First-principles data

When Br substituting for C in Ti2GaC MAX phase (P63/mmc) (1 in 8) is calculated with r²SCAN (remark: doubtful), the substitution energy is 3.9 eV.

When S substituting for Sb (SSb) (site 1 of 2) in Ga$_{7}$As$_{5}$Sb$_{2}$ (#8) (site fraction 1/6) is calculated with LDA (remark: doubtful: it includes the strain energy of another functional's geometry), the substitution energy is -0.7 eV.

We ran r2SCAN+SOC on a neutral S antisite on the Te site (STe) (next to 1 Cd and 3 Zn) in CdZn$_{3}$STe$_{3}$ (#25) (32 atoms per supercell) and found that its calculated max. energy gap near E$_{F}$ is 0.922 eV and its calculated energy of the lowest unoccupied state relative to the highest occupied state is 0.922 eV.

When a neutral N interstitial in Mg6Pt5Au (P2/m) (24-atom cell, from the pure elements) is calculated with MS-B86bl (remark: doubtful: it includes the strain energy of another functional's geometry), the defect formation enthalpy ΔH$_{f}$ is 2.1 eV.

We ran r²SCAN on ZrAl$_{8}$B$_{18}$ (#166) (dopants far apart) (remark: doubtful) and found that its pair binding energy (negative = bound) is -0.143 eV.

When a neutral vacant Pt site (VPt) in Pt$_{2}$CuGa (#139) (32 atoms per supercell) is calculated with GGA-PBEsol, the density of electronic states g(E) within roughly 0.4 eV on either side of the Fermi level is 0.279 states/eV per atom.

When a neutral Zr-on-Sc antisite in ScZrZn2 (Fm-3m) (32-atom cell, from the pure elements) is calculated with TM (remark: doubtful: it includes the strain energy of another functional's geometry), the defect formation enthalpy ΔH$_{f}$ is 0.0 eV.

We ran r²SCAN on Ti$_{12}$InSn$_{3}$ (#47) and found that its density of electronic states g(E) within roughly 0.4 eV on either side of the Fermi level is 1.414 states/eV per atom.

When a neutral vacant P site (VP) (site 1 of 2) in Sr$_{4}$P$_{2}$ClBr (#10) (32 atoms per supercell) is calculated with DD-RSH-CAM (remark: doubtful), the total magnetization of the cell is 0.500 μB and the largest on-site spin moment is 0.010 μB.

We ran HSE on Au substituting for Si (AuSi) in dimagnesium silicate (#164) (site fraction 1/6) and found that its calculated energy of the lowest unoccupied state relative to the highest occupied state is 2.720 eV, its total magnetization of the cell is 1 μB and its largest on-site spin moment is 0.628 μB.

When a neutral vacant Mo site (VMo) in magnesium molybdate (#63) (36 atoms per supercell) is calculated with LDA, the total magnetization of the cell is 1.917 μB and the largest on-site spin moment is 0.905 μB.

In experiments on FeH (ε' (double hcp), P63/mmc), the saturation moment per atom is 1.1 μB (0 K, approximate, x about 1). When dhcp iron(I) hydride (#194) is calculated with HSE, the net spin moment is 1.4 Bohr magnetons per atom.

When CdZr$_{3}$ (#69) is calculated with r²SCAN, the θ$_{D}$ from elastic constants is 295.5 K.

We ran TM on a neutral Ga antisite on the Zr site (GaZr) in Zr$_{2}$Pt$_{2}$GaAl (#187) (36-atom supercell, elemental reference states) (remark: doubtful: it includes the strain energy of another functional's geometry) and found that its defect formation enthalpy ΔH$_{f}$ is 1.5 eV.

We ran HSE on a neutral vacant O site (VO) (site 4 of 5) in Sr$_{2}$LaMn$_{2}$O$_{7}$ (#107) (48-atom supercell, elemental reference states) (remark: doubtful: it includes the strain energy of another functional's geometry) and found that its defect formation enthalpy ΔH$_{f}$ is 2.4 eV.

We ran HISS on YPt$_{2}$Sn(10$\bar{1}$0) surface (#194) (slab thickness = 3.9 Å) and found that its calculated electronic band gap is 0.0 eV.

When Hf$_{2}$VC$_{3}$ (#139) is calculated with HSE12s, the calculated electronic band gap is 0.0 eV.

When RbAu$_{2}$PSe$_{4}$(010) surface (#23) (slab thickness = 12.0 Å) is calculated with PBEsol+D3(BJ), the conduction band minimum below the vacuum level is 3.4 eV.

When ScV$_{2}$(110) surface (#139) (slab thickness = 11.2 Å) is calculated with MS-PBEl, the density of electronic states g(E) within roughly 0.2 eV on either side of the Fermi level is 1.132 states/eV per atom.

We ran HISS on a neutral Ga vacancy in Zr2Ni4GaSb (P-3m1) (32-atom cell) and found that its density of electronic states g(E) within roughly 0.4 eV on either side of the Fermi level is 0.402 states/eV per atom.

We ran HSE on a neutral vacant Cl site (VCl) in cubic rubidium trichloromanganate (40 atoms per supercell) and found that its calculated max. energy gap near E$_{F}$ is 3.705 eV, its calculated energy of the lowest unoccupied state relative to the highest occupied state is 0.430 eV, its total magnetization of the cell is 1 μB and its largest on-site spin moment is 4.533 μB.

We ran r²SCAN on PbMgAsO$_{4}$F (#15) and found that its cell volume per atom is 13 A^3/atom.

When TaPt(001) surface (#63) (slab thickness = 13.4 Å) is calculated with GGA-PBEsol, the specific surface energy is 2.6 J m-2.

We ran GGA-PBEsol on a (010)-oriented film of Ti$_{5}$In (≈12 Å thick, Ti → Zr substitution at the outermost Ti sites) and found that its mean nearest-neighbour distance is 2.863 angstrom, its separation of the outermost nuclei along the surface normal is 10.67 angstrom and its nearest-neighbour separation between a substitutional atom and the host film is 2.969 angstrom.

We ran GGA-PBEsol on Pb$_{5}$Se$_{4}$Te(110) surface (#139) (slab thickness = 12.4 Å) and found that its ionization energy is 4.4 eV.

We ran PET-OMat-S (machine-learned potential) on BaNiGe$_{2}$(11$\bar{2}$0) surface (#166) (slab thickness = 4.1 Å) and found that its specific surface energy is 0.7 J m-2.

We ran AM05 on a neutral vacant Ni site (VNi) in NbNi$_{2}$ (#139) (27 atoms per supercell) and found that its density of electronic states g(E) within roughly 0.4 eV on either side of the Fermi level is 0.684 states/eV per atom.

When a nanosheet of In$_{2}$PbF$_{4}$ is calculated with r²SCAN, the conduction band minimum below the vacuum level is 2.4 eV.

When tetragonal YMn₂Si₂(100) surface (I4/mmm) (3.8 Å film) is calculated with optB86b-vdW (remark: doubtful), the spin polarization P close to the Fermi level is -21.54 %.

We ran r²SCAN on the (11$\bar{2}$0) facet of cesium hexafluoroiodate(V) (#148) (slab thickness = 4.1 Å) and found that its ionization energy is 7.5 eV.

When SrRh$_{2}$B$_{2}$(010) surface (#70) (slab thickness = 9.3 Å) is calculated with vdW-DF3-opt1 (remark: doubtful: it includes the strain energy of another functional's geometry), the specific surface energy is 1.8 J m-2.

We ran r2SCAN+rVV10 on Si substituting for P (SiP) (site 2 of 2) in P$_{2}$WO$_{8}$ (#12) (site fraction 1/8) and found that its calculated max. energy gap near E$_{F}$ is 1.531 eV and its calculated energy of the lowest unoccupied state relative to the highest occupied state is 1.016 eV.